DFT results

Crystal & Theory & Remark & Calculated Tauc gap energy E$_{T}$ [eV] & Real part of the refractive index at 633 nm \\
\hline
Hf$_{0.8}$Y$_{0.2}$O$_{0.82}$N$_{0.72}$ glass & r2SCAN with HSE06's shift & a learned potential made the glass & 3.274 & 2.415 \\
HfO$_{2}$-SiO$_{2}$ glass (molar ratio 66:34) & r2SCAN with HSE06's shift & a learned potential made the glass & 5.778 & 1.885 \\
amorphous B50Si50 oxide & r2SCAN with HSE06's shift & a learned potential made the glass & 8.157 & 1.462 \\
ZrO$_{2}$-HfO$_{2}$ glass (42 mol% HfO$_{2}$, balance ZrO$_{2}$) & r2SCAN with HSE06's shift & a learned potential made the glass & 5.136 & 2.170 \\
amorphous Al53Ba22Hf13Sr12 oxide & r2SCAN with HSE06's shift & a learned potential made the glass & 5.410 & 1.764 \\
Ta$_{2}$O$_{5}$-TiO$_{2}$ glass (molar ratio 63.9:36.1) & r2SCAN with HSE06's shift & a learned potential made the glass & 4.325 & 2.146 \\
TiO$_{2}$-Bi$_{2}$O$_{3}$-SiO$_{2}$-Nb$_{2}$O$_{5}$ glass (molar ratio 71.6:8.5:14.8:5.1) & r2SCAN with HSE06's shift & a learned potential made the glass & 3.935 & 2.284 \\
Al$_{2}$O$_{3}$-MgO glass (molar ratio 47.1:52.9) & r2SCAN with HSE06's shift & a learned potential made the glass & 4.996 & 1.654 \\